Computed values

Task: estimate the r²SCAN (VASP) result for atomic oxygen on the Ni(111) surface following a 30 L O2 exposure at 200 K.
Answer: differential adsorption energy of atomic oxygen at the coverage reached -1.40 eV and mean ΔE_ads per adsorbed O atom -2.14 eV

Q: What does the mean of r²SCAN and BEEF-vdW give for O/Rh(1 ML)/Ir(111) (30 L O2 dosed at 200 K)?
A: The differential adsorption energy of atomic oxygen at the coverage reached is -1.51 eV and the mean ΔE_ads per adsorbed O atom is -1.73 eV.

Q: What does the mean of r²SCAN and BEEF-vdW give for O/Mo(1 ML)/W(110) (3 L O2 dosed at 350 K)?
A: The differential adsorption energy of atomic oxygen at the coverage reached is -4.02 eV and the mean ΔE_ads per adsorbed O atom is -4.23 eV.

Q: What does the mean of r²SCAN and BEEF-vdW give for atomic oxygen on the Mo(110) surface following a 10 L O2 exposure at 300 K?
A: The differential adsorption energy of atomic oxygen at the coverage reached is -3.62 eV and the mean ΔE_ads per adsorbed O atom is -3.93 eV.

Q: What does the mean of r²SCAN and BEEF-vdW give for atomic oxygen on the Pt(111) surface following a 3 L O2 exposure at 250 K (remark: a saddle wasn't confirmed)?
A: The differential adsorption energy of atomic oxygen at the coverage reached is -1.08 eV and the mean ΔE_ads per adsorbed O atom is -1.08 eV.

Task: estimate the r²SCAN (VASP) result for atomic oxygen on the Rh(111) surface following a 31.5 L O2 exposure at 450 K.
Answer: differential adsorption energy of atomic oxygen at the coverage reached -1.55 eV and mean ΔE_ads per adsorbed O atom -1.93 eV